DFT results

formula	space group	case	functional	remark	result	measured
SrBaRu2O6	P4/mmm	-	MACE-MPA-0 (machine-learned potential)	-	K0 165 GPa	-
LuGa3O6	Cm	-	PBE	-	⟨dNN⟩ (Lu site, 4-fold coordination) 2.197 Å	-
Hf2CSi	Pmmn	-	MACE-MPA-0 (machine-learned potential)	-	min. optical phonon freq. at Γ (imag. as negative) 34.14 cm-1	-
Ge4 S1 Se2 Te1	#6	-	PET-OMat-S (machine-learned potential)	doubtful: it includes the strain energy of another functional's geometry	E_form -0.17 eV per atom	-
GaAlP2	R3m	+3.6% biaxial strain in the (0001) plane	LDA	-	mean atomic volume 21.0 Å³/atom	-
Ga1 N4 Sc1 Y2	#111	-	PBEsol	-	electron effective mass m* 0.29 m₀	-
Co4 Mn1 O5	#156	-	PBE+U	-	E_form -1.41 eV per atom	-
N4 Sc1 Ti3	#221	using the ScIn3N4 cell parameters	PBE	-	average nearest-neighbor distance 2.334 Å; ⟨dNN⟩ (Ti site, 6-fold coordination) 2.334 Å	-
Ni3 Te8 V1	-	sheet, biaxially strained in plane by +1.5%	LDA	-	total magnetic moment per atom 0.11 Bohr magnetons per atom	-
Y2ScInN4	R-3m	-	TPSS	-	calculated minimum vertical band gap 1.518 eV	-
elemental barium	#191	-	AM05	-	calculated band gap 0.00 eV	Ba (phase not stated): band gap = 0 eV (metallic, no gap)
CuPt-ordered InGaSb2	-	-	RPBE	doubtful	density of states within about 0.2 eV of the Fermi energy 0.013 states/eV per atom	-